First-principles data

We ran RPBE on r2SCAN geometries on Sn on Pt's site at the intrinsic stacking fault on (111) in Pt (Fm3̄m, no. 225) (remark: not checked against measurements) and found that its segregation energy at the site closest to the fault plane (negative = bound) is -0.136 eV.

We ran rev-vdW-DF2 on CH₃CH₂C* → CH₃CHC* + H* on Mo(321) (remark: this method missed its lab check) and found that its activation barrier relative to the adsorbed reactant is 0.24 eV.

We ran r2SCAN with a full core hole on a random O atom in amorphous InGaZnO_x (In/Ga/Zn molar ratio 10/1/1) (undefected) (remark: such values missed their lab check; a learned potential made the glass) and found that its average oxygen K-edge X-ray absorption threshold of 32 sites, taken where the cross section reaches 0.25 Mb with 1 eV broadening and calibration against the measured peak of ZnO is 531.47 eV, its O K-edge onset (σ = 0.25 Mb, 1 eV broadening, calibrated to expt. ZnO peak, min. of 32 sites) is 530.87 eV, its highest site-resolved O K-edge NEXAFS onset (32 sites, threshold of 0.25 Mb, spectra broadened by 1 eV and calibrated to the experimental peak of ZnO) is 532.23 eV, its SD (1σ) of the O K-edge XANES onset energy over 32 sites is 0.39 eV, its photon energy at which the O K-edge cross-section first reaches 0.25 Mb, averaged over the 3 sites bonded to 2 In and 1 Ga (1 eV broadening, calibrated to the measured ZnO peak) is 531.60 eV and its O K-edge XAS onset energy averaged over the 9 sites coordinated by 3 In (at a cross section of 0.25 Mb, broadened by 1 eV, aligned to the experimental ZnO peak) is 531.14 eV.

We ran r2SCAN on the F_O defect in a-In-Ga-O (In/Ga = 1/5) (in place of an O atom that was bonded to Ga at 1.84 and 1.87 Å and In at 2.09 Å, Fermi level at the bottom of the conduction band, with 1/2 F₂ and 1/2 O₂ as references) (remark: a learned potential made the glass; not checked against measurements; one site in one model; in a larger cell the conduction band may take its electrons) and found that its ΔE_f (charge -1) is 0.64 eV.

When B on O's site in monoclinic ZrO2 (P21/c) (on the 4e site with 3 Zr + 1 O neighbours at a mean 2.21 Å) is calculated with DD-RSH-CAM (remark: an unsure finite-size correction), the (+5/+3) level relative to the valence band maximum is 4.22 eV and the (+5/+3) level's depth below the conduction band minimum is 2.06 eV.

When a Ga atom (bonded to 4 O; 2.30 Å from the defect) at an O vacancy (charge +2; the missing O was bonded to 1 In, 1 Ga and 1 Zn; nearest metals Zn at 1.7 Å, In at 2.3 Å, Ga at 2.3 Å, Ga at 3.3 Å and Zn at 3.5 Å) in a-InGaZnO₄ at a low density of 4.75 g/cm³ is calculated with r2SCAN (remark: not checked against measurements; a learned potential made the glass; without the cell's charged background, about 0.2 eV higher per unit of positive charge; with the core hole its sign may differ), the initial-state chemical shift of the Ga 1s binding energy from its mean in the defect-free film is 0.67 eV and the ΔE_B(Ga 1s, initial state) with respect to the same site in the defect-free cell is 0.41 eV.

We ran a collision-limit estimate on CCSD(T)//PBE0-D3(BJ) on the gas-phase reaction [AlMe2Br]2 → 2 AlMe2Br (remark: not checked against measurements) and found that its upper bound on log10(k∞/s⁻¹) at 200 °C is 5.9, its upper bound on log10(k∞/s⁻¹) at 300 °C is 8.2 and its upper bound on log10(k∞/s⁻¹) at 400 °C is 9.7.

We ran DD-r2SCAN on substitutional Pd on the Hf site (Pd_Hf) in monoclinic HfO₂ (spin state with total moment 1 μB for defect charge -1 and 0 μB for defect charge -2, metastable form of the defect at charge -1) (remark: a lower electronic state was found; such values missed their lab check) and found that its vertical photoluminescence energy for electron capture at charge -1 is 2.35 eV and its vertical defect-to-conduction-band transition energy, initial charge -2 is 5.16 eV.

We ran optB88-vdW//rev-vdW-DF2 on the conversion of adsorbed CHCHCHCHCHCHO and adsorbed oxygen into adsorbed CHCHCHCHCHCO and adsorbed OH on Rh(111) (remark: not checked against measurements) and found that its Δ_rE for separately adsorbed species is -0.01 eV.

We ran CCSD(T)//ωB97X-D3(BJ) on gaseous PbCl2 (name: lead dichloride) (remark: not checked against measurements) and found that its vertical IP is 10.46 eV, its adiabatic IE is 10.04 eV, its vertical electron affinity is 1.52 eV, its adiabatic electron affinity is 1.76 eV and its vertical detachment energy of the anion is 1.93 eV.

We ran a collision-limit estimate on ωB97M-V//PBE0-D3(BJ) on the gas-phase reaction HfCl3I → HfCl3 + I (remark: not checked against measurements) and found that its upper bound on log10(k∞/s⁻¹) at 200 °C is -20.8, its upper bound on log10(k∞/s⁻¹) at 300 °C is -14.3 and its upper bound on log10(k∞/s⁻¹) at 400 °C is -9.8.

When the AlHI₂ adsorbate on the Al/Ni-terminated NiAl(110) facet is calculated with r2SCAN+rVV10//rev-vdW-DF2 (remark: the same calculation in rev-vdW-DF2 missed its lab check), the adsorbate binding energy (negative = attractive) is -2.50 eV and the reaction energy of formation from solid aluminum, gaseous HI and gaseous H₂ is -3.96 eV.